Calculated properties

otherwise clean GaAs(111)A-2×2, reaction AsH3(g) + CH3* → AsH2* + CH4(g) (exchange with a surface group; the molecule's H atom bonds to the surface group's C atom, and the rest of the molecule stays on the surface) at a surface Ga atom, with an H-terminated As neighbour, 1.66 nm² supercell | ωB97M-V//r²SCAN+rVV10 (remark: not checked against measurements) | adsorption energy before reaction (negative if bound) -0.50 eV | reaction energy (from the separated reactants to the separated products) -0.90 eV | reaction energy (from the separated reactants to the adsorbed products, before desorption) -1.10 eV | desorption energy of the gaseous product 0.20 eV
otherwise H-passivated Si(110) surface, reaction B2H6(g) → BH3* + BH3(g) (dissociative adsorption) at two bonded surface atoms (bare Si and bare Si), in-plane supercell area 1.25 nm² | rev-vdW-DF2//r²SCAN+rVV10 (remark: not checked against measurements) | adsorption energy before reaction (negative if bound) -0.33 eV | reaction energy (from the separated reactants to the separated products) 0.33 eV